Simulation summary

We ran r²SCAN ΔSCF on Hf on Y's site next to Zr on Y's site in cubic Y2O3 (space group Ia-3) (charge 0, on the Y site with 6 O at 2.25 to 2.33 Å, atom: O with 1 Hf at 2.02 Å and 2 Y at 2.24 to 2.31 Å, 2.0 Å from the defect) (remark: such values missed their lab check) and found that its core-level O 1s binding-energy shift (relative to the perfect crystal) is -0.17 eV, its initial-state part of the O 1s shift (relative to the perfect crystal) is -0.01 eV and its final-state (screening) part of the O 1s shift (relative to the perfect crystal) is -0.16 eV.

We ran PBEsol ΔSCF on r²SCAN geometries on the Zn_{Cu}–Zn_{Cu} complex in cuprite (Cu2O) (charge 0, atom: O with 3 Cu at 1.82 to 1.89 Å and 1 Zn at 1.96 Å, 2.0 Å from the defect) (remark: such values missed their lab check; less sure, as charge may have moved towards the hole) and found that its core-level O 1s binding-energy shift (relative to the perfect crystal) is -0.45 eV.

When Ta on Hf's site next to interstitial O in HfZrO4 (space group Pc) (polar orthorhombic phase, Hf and Zr in alternate (001) planes, charge -1, atom: O with 1 Ta at 2.04 Å, 2 Zr at 2.10 to 2.12 Å and 5 O at 2.29 to 2.52 Å, part of the defect) is calculated with r²SCAN ΔSCF (remark: such values missed their lab check), the core-level O 1s binding-energy shift (relative to the mean over O's sites in the perfect crystal) is -0.71 eV, the initial-state part of the O 1s shift (relative to the mean over O's sites in the perfect crystal) is -0.54 eV and the final-state (screening) part of the O 1s shift (relative to the mean over O's sites in the perfect crystal) is -0.17 eV.

We ran r²SCAN ΔSCF on HSE06 geometries on an O atom (bonded to 2 Zr at 1.98 to 2.03 Å with an angle of 139°; 5.3 Å from the defect's centre; 5.2 Å into the amorphous ZrO2 from the other interface) at an O vacancy (charge +1; spin moment 1 μB; 1.8 Å into the amorphous ZrO2 from the interface) in a stack of amorphous ZrO2 on an amorphous Al2O3 substrate (remark: atoms' shifts narrowly missed their lab check; one small model of the interface; the mean of any spin-split line) and found that its core-level O 1s binding-energy shift (relative to the mean line inside the amorphous ZrO2 without the defect) is -0.16 eV.

We ran LAK ΔSCF on r²SCAN geometries on an O atom (of a hydroxyl; neighbours Zn at 1.90 Å (which has 4 O), Zn at 2.03 Å (4 O), In at 2.35 Å (5 O); H at 1.002 Å; 1.0 Å from the defect) at interstitial H (charge +1; as a hydroxyl; nearest metals Zn at 2.5 Å, Zn at 2.5 Å, In at 2.7 Å, In at 3.0 Å and In at 3.0 Å) in amorphous In-Zn-O with In:Zn = 1:1 (remark: a learned potential made the glass; without the cell's charged background, about 0.2 eV higher per unit of positive charge) and found that its core-level O 1s binding-energy shift (relative to its element's mean in the defect-free film) is 1.92 eV.

We ran PBEsol ΔSCF on r²SCAN geometries on an O atom (bonded to 1 B at 1.39 Å, 1 Si at 1.64 Å and 1 Mo at 2.38 Å; bonded to the added B; 2.3 Å into the amorphous SiO2 from the electrode's outer plane) at interstitial B (1.7 Å into the amorphous SiO2 from the electrode's outer plane) in a stack of Mo(110)/a-SiO2/Mo(110) MIM structure with 1.8 added oxygen atoms per nm² (remark: atoms' shifts narrowly missed their lab check; one small model of the interface; the stack has a lower, rebuilt form; includes a wider rearrangement of the stack; the shift's zero is unsure by a few tenths of an eV) and found that its core-level O 1s binding-energy shift (relative to the mean line 3 to 5.5 Å from the metal in the amorphous SiO2 without the defect) is 0.11 eV, its initial-state part of the O 1s shift (relative to the mean line 3 to 5.5 Å from the metal in the amorphous SiO2 without the defect) is 0.97 eV and its final-state (screening) part of the O 1s shift (relative to the mean line 3 to 5.5 Å from the metal in the amorphous SiO2 without the defect) is -0.86 eV.

When an O atom (of a hydroxyl; neighbours Ga at 1.83 Å (which has 4 O), Ga at 1.92 Å (3 O); H at 1.054 Å; 1.05 Å from the defect) at interstitial H (charge -1; as a hydroxyl; nearest metals Ga at 2.3 Å, Ga at 2.4 Å, Ga at 2.6 Å, Ga at 2.7 Å and Zn at 3.1 Å) in amorphous Ga-Zn oxide (Ga:Zn = 5:1) is calculated with r²SCAN ΔSCF (remark: a learned potential made the glass; metals trap two of the electrons; without the cell's charged background, about 0.2 eV higher per unit of positive charge), the core-level O 1s binding-energy shift (relative to its element's mean in the defect-free film) is 0.80 eV.

We ran HSE06 ΔSCF on an O atom (bonded to 1 Ga at 1.97 Å, 2 Zn at 1.98 to 2.06 Å and 1 In at 2.14 Å; 2.6 Å from the defect's centre; 3.5 Å into the amorphous InGaZn4O7 from the interface) at an O vacancy (charge 0; 2.7 Å into the amorphous InGaZn4O7 from the interface) in a stack of amorphous HfO2 on an amorphous InGaZn4O7 substrate (remark: atoms' shifts narrowly missed their lab check; one small model of the interface) and found that its core-level O 1s binding-energy shift (relative to the same atom without the defect) is -0.36 eV.

We ran LAK ΔSCF on r²SCAN geometries on an O atom (neighbours Ga at 1.88 Å (which has 4 O), In at 2.09 Å (5 O), In at 2.15 Å (5 O); 2.45 Å from the defect) at an O vacancy holding one H (charge +1; as H on metal; the missing O was bonded to 3 In and 1 Ga; nearest metals Ga at 1.8 Å, In at 2.2 Å, In at 2.3 Å, In at 2.8 Å and Ga at 3.4 Å) in amorphous In-Ga-O with In:Ga = 3:1 (remark: not checked against measurements; a learned potential made the glass; without the cell's charged background, about 0.2 eV higher per unit of positive charge) and found that its core-level O 1s binding-energy shift (relative to its element's mean in the defect-free film) is 0.60 eV.

When an O atom (bonded to 2 Si at 1.62 to 1.69 Å with an angle of 140°; 3.4 Å from the defect's centre; 1.0 Å into the amorphous SiO2 from the Si/SiO2 interface at the channel's upper face) at a Si dangling bond (backed by three Si) (charge -1; 0.2 Å into the Si from the Si/SiO2 interface at the channel's upper face) in a stack of Hf0.5Zr0.5O2/SiO2/Si(001) is calculated with HSE06 ΔSCF (remark: atoms' shifts narrowly missed their lab check; one small model of the interface), the core-level O 1s binding-energy shift (relative to the mean line inside the amorphous SiO2 on the channel's upper face without the defect) is -1.23 eV.

When an O atom (bonded to Ru, and to Ta of the surface; one of 4 alike) of intact adsorbed RuO4 on clean (100) facet of the cubic polymorph of TaN (distorted structure) (adsorption density 0.65 nm⁻²) is calculated with r²SCAN ΔSCF on r²SCAN+rVV10 geometries (remark: not checked against measurements; the thin slab distorts; the surface is metastable, as it has a lower form; partly dissociated, with a bond stretched by over 18%; may be in another magnetic state; the slab is probably too thin, so it may be 0.4 eV off; a bond of the surface opens), the core-level O 1s binding-energy shift (relative to O bonded to Ru in gaseous RuO4, after adding the adsorbate-free surface's work function) is -5.97 eV, the initial-state part of the O 1s shift (relative to O bonded to Ru in gaseous RuO4, after adding the adsorbate-free surface's work function) is -3.35 eV and the final-state (screening) part of the O 1s shift (relative to O bonded to Ru in gaseous RuO4, after adding the adsorbate-free surface's work function) is -2.62 eV.

We ran r²SCAN ΔSCF on HSE06 geometries on an O atom (bonded to 1 Si at 1.66 Å and 1 P at 1.66 Å with an angle of 151°; bonded to the added P; 0.1 Å into the Si0.5Ge0.5 from the Si0.5Ge0.5/SiO2 interface at the channel's upper face) at a Si dangling bond (backed by one Ge, one O and one Si) with P in place of the Si (charge 0; 0.5 Å into the Si0.5Ge0.5 from the Si0.5Ge0.5/SiO2 interface at the channel's upper face) in a stack of HfO2/SiO2 on Si0.5Ge0.5(001) pseudomorphically strained to Si (remark: atoms' shifts narrowly missed their lab check; one small model of the interface; the alloy is an ordered stand-in; includes this model's interface dipole) and found that its core-level O 1s binding-energy shift (relative to the mean line inside the amorphous SiO2 on the channel's upper face without the defect) is -0.90 eV.